Task: estimate the rev-vdW-DF2 result for Al(CH$_{3}$)Br on Al-terminated γ-TiAl(110) (remark: this method missed its lab check).
Answer: formation energy (against Al(s), HBr(g), CH4(g) and H2(g)) -1.78 eV

Task: estimate the HISS result for interstitial H near the Si$_{0.75}$Ge$_{0.25}$/Si(001) interface, with the Si$_{0.75}$Ge$_{0.25}$ pseudomorphic (1.3 Å into the Si0.75Ge0.25 from interface 1, bonded to 2 Si at charge +1, bonded to 1 Si at charge -1, Fermi level at the VBM of Si0.75Ge0.25, against H2 molecules) (remark: one site in one model; not checked against measurements).
Answer: formation energy (charge 0) 1.90 eV and formation energy (charge -1) 2.49 eV

Task: estimate the rev-vdW-DF2 result for Mo(cyclo[CCHCHCHCH])Cp adsorbed on Si-terminated hexagonal MoSi2(10-11) (remark: this method missed its lab check).
Answer: formation energy (against Mo(s), CH4(g) and H2(g)) 9.80 eV

Q: What does r2SCAN meta-GGA give for F on O's site in amorphous In-Ga oxide (In:Ga = 1:5) (at an O site originally bonded to Ga at 1.84 Å, Ga at 1.90 Å, Ga at 1.98 Å, Fermi level at the conduction band minimum, against ½F2 and ½O2) (remark: a learned potential made the glass; not checked against measurements; one site in one model)?
A: The formation energy (charge +1) is -0.44 eV.

Q: What does HSE06 hybrid DFT give for fluorine substituting for oxygen in amorphous indium gallium zinc oxide (In:Ga:Zn = 2:2:1) (O site, original bond lengths Ga–O 1.93 Å, In–O 2.09 and 2.15 Å, Zn–O 2.15 Å, E$_{F}$ at the CBM, referenced to ½F$_{2}$ and ½O$_{2}$) (remark: a learned potential made the glass; not checked against measurements; one site in one model)?
A: The formation energy (charge +1) is -0.95 eV.

Q: What does HISS give for near-interface V_O, SiO$_{2}$ on the polar faces of GaN (a-SiO$_{2}$/GaN(000$\bar{1}$) N-face, interface 2, 5.9 Å into the a-SiO$_{2}$, site bonded to 2 Si, E$_{F}$ = E$_{VBM}$(GaN), O$_{2}$ molecule reference) (remark: one site in one model; includes a wider rearrangement of the stack; not converged with the cell's size; not checked against measurements)?
A: The formation energy (charge +2) is 0.77 eV and the formation energy (charge +1) is 3.84 eV.

Q: What does r2SCAN+rVV10//rev-vdW-DF2 give for CH3C(CH3)CH3 adsorbed on Hf/N-terminated HfN(100) (remark: the same calculation in rev-vdW-DF2 missed its lab check; the program warned about an electronic state)?
A: The formation energy (against CH4(g) and H2(g)) is 1.71 eV.

Task: estimate the RPBE//rev-vdW-DF2 result for single-atom N adsorbate on the W(110) facet (remark: the same calculation in rev-vdW-DF2 missed its lab check).
Answer: formation energy (against NH3(g) and H2(g)) -0.72 eV

Task: estimate the r2SCAN+rVV10//rev-vdW-DF2 result for CH$_{3}$CHCH/C49-TiSi$_{2}$(021) (Si-terminated, a < c < b) (remark: the same calculation in rev-vdW-DF2 missed its lab check).
Answer: formation energy (against CH4(g) and H2(g)) 2.17 eV

Task: estimate the r2SCAN+rVV10//rev-vdW-DF2 result for NH$_{2}$ on Mo(110) with 12.5 preadsorbed CO per nm² (periodic surface cell of 1.12 square nanometres) (remark: the same calculation in rev-vdW-DF2 missed its lab check on clean surfaces).
Answer: formation energy (against NH3(g) and H2(g)) -0.94 eV and change in adsorption energy from the clean surface (positive if weaker) 0.36 eV

Task: estimate the rev-vdW-DF2 result for Ta(CH3C(CH2)CH3)I4 adsorbed on Al-terminated Al3Ta(110) (remark: this method missed its lab check).
Answer: formation energy (against Ta(s), CH4(g), HI(g) and H2(g)) -1.78 eV

Q: What does r2SCAN meta-GGA give for fluorine substituting for oxygen in amorphous indium gallium zinc oxide (In:Ga:Zn = 2:1:1) (O site with Ga–O = 1.87 Å and In–O = 2.05, 2.14 Å before defect formation, E$_{F}$ = E$_{CBM}$, chemical potentials from ½F$_{2}$ and ½O$_{2}$) (remark: a learned potential made the glass; not checked against measurements; one site in one model)?
A: The formation energy (charge +1) is -0.68 eV.